Calculated properties

According to DFT-r2SCAN, an O atom (bonded to 3 In and 1 Zn; 3.96 Å from the defect) at interstitial H (charge +1; as a hydroxyl; nearest metals Zn at 2.4 Å, In at 2.5 Å, Zn at 2.7 Å, In at 2.7 Å and Ga at 3.0 Å) in amorphous phase of In-Ga-Zn-O with 2:1:3 cation stoichiometry (remark: not checked against measurements; a learned potential made the glass; includes a lasting rearrangement of the glass; without the cell's charged background, about 0.2 eV higher per unit of positive charge; with the core hole its sign may differ) has an initial-state O 1s binding energy relative to the average for oxygen in the defect-free film of -0.45 eV and an initial-state O 1s core-level binding energy shift relative to the same atom in the defect-free structure of 0.28 eV. According to r²SCAN-D4 on a saddle from the learned potential OrbMol-v2, the gas-phase reaction between VCl4 and SiCl2 yielding the insertion product V(SiCl3)Cl3 (remark: not checked against measurements; DFT didn't confirm this saddle) has a saddle-point electronic energy relative to the reactant asymptote on the doublet potential energy surface of -21.2 kJ/mol. At the DFT-r2SCAN level, an O atom (bonded to 1 Ga and 2 Zn; 3.59 Å from the defect) at an O vacancy holding two H (charge +2; as one H on metal and a hydroxyl; the missing O was bonded to 3 In and 1 Zn; nearest metals In at 2.2 Å, In at 2.4 Å, Zn at 2.5 Å, In at 3.1 Å and In at 3.2 Å) in amorphous phase of In-Ga-Zn-O with 1:3:6 cation stoichiometry (remark: such values missed their lab check; a learned potential made the glass) shows a ¹⁷O quadrupole coupling C_Q (eQV_zz/h) of 5.57 MHz and a quadrupolar asymmetry of 0.24. At the harmonic transition-state theory on optB88-vdW//rev-vdW-DF2 level, the reaction MoH2Cp2* → MoH2(Cp)* + (Cp)* on Mo(321) precovered with 6.6 CO per nm² (slab cell with a surface area of 1.67 nm²) (remark: the same calculation in rev-vdW-DF2 missed its lab check on clean surfaces' barriers; the barrier may be too high, as the path starts above the reactants' lowest state; may be too fast, as any rise to the separated fragments isn't counted) shows a log10 of the reactive sticking probability at 300 °C, assuming no blocking by the layer of 0.0. According to TASK, interstitially incorporated O close to where an amorphous Al2O3 film meets bixbyite-phase In2O3(001) (2.7 Å into the amorphous Al2O3 from interface 2, bonded to 1 Al + 1 In + 1 O at charge +2, bonded to 3 Al at charge -2) (remark: one site in one model; not converged with the cell's size; its depth differs with its charge; the same calculation in HSE06 missed its lab check) has a disproportionation energy U_eff for 2 D^q → D^(q+1) + D^(q−1), q = +1 of -0.37 eV. According to DFT-r2SCAN, Ta-site V in amorphous Ta50Si20N30 (mean of the per-site values) (remark: not checked against measurements; a learned potential made the glass) has a substitution energy relative to bulk V and bulk Ta of 0.06 eV. At the TASK on r²SCAN geometries level, β-Ga2O3:Bi (C2/m, [Bi] = 6.3×10²⁰ cm⁻³, on 1.67% of Ga sites) (ordered neutral dopants, site CN = 6 (O neighbors), undoped-host lattice (r2SCAN), w/o SOC) (remark: not checked against measurements) shows a dopant-induced VB edge shift (host-core reference) of -0.003 eV, a Bloch spectral weight of the VB edge of 96 %, a Bi character at the top of the valence band of 0.1 %, a ΔE_CBM (doped minus undoped, host cores aligned) of 0.139 eV, a remaining spectral weight at the bottom of the conduction band of 90 % and a Bi contribution to the conduction band minimum of 1.2 %. According to RPBE ΔSCF on r²SCAN+rVV10 geometries, a Cl atom (in Cl4W; bonded to W, and to Ni of the surface; Cl-W 2.35 Å, Cl-surface Ni 2.43 Å) of reacted WCl5 (split into Cl4W (on Ni and Si) and Cl (on Si)) on bare (010) surface of NiSi (space group Pnma, b < a and b < c) (surface coverage 0.89 nm⁻²) (remark: not checked against measurements; the thin slab distorts; the surface is metastable, as it has a lower form; other products may be lower) has a Cl 2p3/2 binding energy shift relative to Cl bonded to H in gas-phase HCl (work function of the adsorbate-free surface added) of -4.23 eV. According to LAK on r²SCAN geometries, an O atom (bonded to 3 Ga; 3.87 Å from the defect) at interstitial H (charge -1; as a hydroxyl; nearest metals Ga at 2.4 Å, Ga at 2.4 Å, Ga at 2.6 Å, Ga at 2.6 Å and Ga at 2.6 Å) in Ga2O3 in the amorphous phase (remark: such values missed their lab check; a learned potential made the glass; metals trap two of the electrons; includes a lasting rearrangement of the glass) has a ¹⁷O quadrupole coupling C_Q (eQV_zz/h) of 5.78 MHz. According to HSE06 on r²SCAN geometries, an O atom (bonded to 2 In and 1 Zn; to 3 In and 1 Zn without the defect; 3.72 Å from the defect) at an O vacancy holding two H (charge 0; as two H on metals; the missing O was bonded to 2 In and 2 Zn; nearest metals Zn at 1.8 Å, In at 2.2 Å, In at 2.4 Å, Zn at 2.6 Å and Ga at 3.3 Å) in amorphous phase of In-Ga-Zn-O with 1:1:2 cation stoichiometry (remark: such values missed their lab check; a learned potential made the glass) has a ¹⁷O quadrupole coupling C_Q (eQV_zz/h) of 3.57 MHz. At the r²SCAN-D4//ωB97X-D3(BJ) level, the gas-phase ligand exchange AlH2Cl + SiH4 → AlH3 + SiH3Cl (remark: not checked against measurements; the saddle lies below the separated products) shows an activation enthalpy at 298 K relative to the separated reactants on the singlet surface of 67.0 kJ/mol. At the ωB97M-V//ωB97X-D3(BJ) level, the gas-phase formation of WH2(O)2 and HCl from WH(O)2Cl and H2 by protonolysis shows an Eckart tunnelling correction κ for the highest-energy TS at 100 °C of 0.87, an Eckart tunnelling correction κ for the highest-energy TS at 200 °C of 0.88, an Eckart tunnelling correction κ for the highest-energy TS at 300 °C of 0.89 and an Eckart tunnelling correction κ for the highest-energy TS at 400 °C of 0.90. According to DD-PBE0 on HSE06 geometries, the Ca–Zr complex (CaHf–ZrHf) in monoclinic HfO2 (charge -1, spin 1/2, about C1 symmetry, nucleus: Zr with 7 O at 1.95 to 2.30 Å, part of the defect, 3.83 Å from the atom with the most spin) (remark: this charge is never the stable one; the isotropic part is numerically unsure by about 3 MHz; the isotropic part lacks core polarization) has an isotropic component of the ⁹¹Zr hyperfine tensor of 0.12 MHz. According to harmonic transition-state theory on RPBE//rev-vdW-DF2, detachment of the C(CHCH3)CHCHCHCH ring from Rh(cyclo[C(CHCH3)CHCHCHCH])* on Rh(100), with both the ring and Rh remaining adsorbed (remark: DFT didn't follow the whole path) has a log10 of the reverse rate constant in s⁻¹ at 300 °C, per site at unit coverages of 5.6. According to HSE06+rVV10 on r²SCAN+rVV10 geometries, one Ga atom on free-standing monolayer 1H-MoTe2 with one Te vacancy in the upper face (where it lands from above, in a periodic sheet of 62 atoms) has an ε_HOMO relative to E_vac on the atom's side of -5.25 eV and a LUMO level, with the atom-side vacuum level as zero of -4.46 eV. According to DFT-r2SCAN, interstitial Fe (Fe_i) in Pb2ZrTiO6 in R3m, #160 (remark: a lower state may be missing) has a number of unpaired spins in charge state +5 of 3, a number of unpaired spins in charge state +4 of 4, a number of unpaired spins in charge state +3 of 3, a number of unpaired spins in charge state 0 of 2, a local magnetic moment on the Fe atom in charge state +5, within its PAW sphere of 2.75 Bohr magnetons and a local magnetic moment on the Fe atom in charge state +4, within its PAW sphere of 2.98 Bohr magnetons. At the rev-vdW-DF2 level, the reaction ScI3* + Al* → ScI2* + AlI* on Al/Sc-terminated Al3Sc(111) precovered with 16.4 Al per nm² (slab cell with a surface area of 1.16 nm²) (remark: this method missed its lab check on clean surfaces' barriers; the surface itself rearranges; the layer rearranges into a lower form than its reference; an adsorbed state may be short-lived; a lower minimum lies just before the saddle) shows an activation energy relative to the separately adsorbed reactants of 0.39 eV. According to optB88-vdW on rev-vdW-DF2 geometries, an ordered monolayer of the phosphonic acid C4H11O3P (R-PO(OH)2 → RPO3H* + ½ H2, R = butyl) on bare CoSi2(111), ending in a Si-Co-Si trilayer (molecular coverage 3.28 nm⁻², 2 per periodic cell) (remark: this kind of calculation missed its lab check; such changes were mostly too negative; noisy by about 0.05 eV; a proton has passed between the heads, so the equation gives their average form; includes a rearrangement of the surface) has a ΔΦ of -2.54 eV. According to DFT-PBEsol, GeTe in R3m (polar rhombohedral structure, in shear on (01-1-1) along [10-11], other stresses relaxed) (remark: not checked against measurements; the functionals may not fail in the same way; the crystal gives way abruptly) has a shear strain (engineering) at peak stress of 1.4 %. According to PBEsol on r²SCAN geometries, an extra Ge atom in amorphous SiO2 with one OH group per six Si (charge state +1, E_F at midgap, averaged over the lowest-energy site of each cell) (remark: not checked against measurements; the glass is a bond-switching model) has an E_sol (ref. bulk Ge) of 2.48 eV and a solution energy relative to an isolated Ge atom of -1.67 eV. According to rev-vdW-DF2, dissociation of adsorbed Si3H8 into adsorbed SiH3SiH2 and SiH3 on the Si-terminated (112) surface of tetragonal MoSi2 carrying 4.0 N(CH3)2 per nm² (slab cell with a surface area of 1.24 nm²) (remark: this method missed its lab check on clean surfaces' barriers; an adsorbed state may be short-lived; only an estimate, as no saddle converged) has an activation energy of the reverse reaction from the separately adsorbed products of 1.95 eV. According to DFT (LDA), sphalerite-structure GaN:(Zn,Ge) with 8.33 at.% Zn and 8.33 at.% Ge relative to all cations (fully relaxed, single Ga40Zn4Ge4N48 SQS) (remark: not checked against measurements) has an a lattice parameter of 4.458 Å. At the LAK on r²SCAN geometries level, a Ga atom (bonded to 4 O at 1.85 to 1.91 Å) in In-Ga-O in the amorphous phase (In:Ga at. ratio 1:5) (defect-free, melt-quenched sample 5) (remark: such values missed their lab check; a learned potential made the glass) shows a nuclear quadrupole coupling constant C_Q of ⁷¹Ga of 19.6 MHz. At the ωB97M-V/SMD//B3LYP-D4 level, Si–N bond cleavage in the silicon nitride cluster model Si(NHSiH3)F2-NHSiH3 by two HF molecules in aqueous solution (microsolvated by 3 additional H2O, c(preassociated etchant) = 1 mol/L, associative path) (remark: this method missed its lab check) shows a complexation free energy at 25 °C (reactant complex minus separated reactants) of 31.8 kJ/mol, a ΔG at 25 °C from the separated reactants to the first transition state (Si–F bond formation with hydrogen transfer) of 42.4 kJ/mol, a ΔG(INT1, adduct) at 25 °C relative to separated reactants of 19.6 kJ/mol, a free energy of intermediate 2 (an adduct) with respect to the isolated reactants at 25 °C of -6.4 kJ/mol, a G_rel of the 3rd intermediate (adduct, T = 25 °C, zero at isolated reactants) of 17.5 kJ/mol and a ΔG_IM4 relative to the sum of the isolated reactants (adduct, T = 25 °C) of -38.8 kJ/mol.